r²SCAN run on Ni3Ga gate electrode on ZrO2 (remark: a learned potential made the glass) finished: electrode work function (WF) after interface cleavage = 4.361 eV, work of separation with slabs frozen at the interface geometry = 1.503 J m⁻²
r²SCAN run on Ni3Au gate electrode on HfO2 (remark: a learned potential made the glass) finished: electrode work function (WF) after interface cleavage = 4.568 eV, work of separation with slabs frozen at the interface geometry = 1.224 J m⁻²
r²SCAN run on Cr3Ta gate electrode on ZrO2 (remark: a learned potential made the glass) finished: electrode work function (WF) after interface cleavage = 4.037 eV, work of separation with slabs frozen at the interface geometry = 3.433 J m⁻²
r²SCAN run on Zn3Ti gate electrode on HfO2 (remark: a learned potential made the glass) finished: electrode work function (WF) after interface cleavage = 3.844 eV, work of separation with slabs frozen at the interface geometry = 1.561 J m⁻²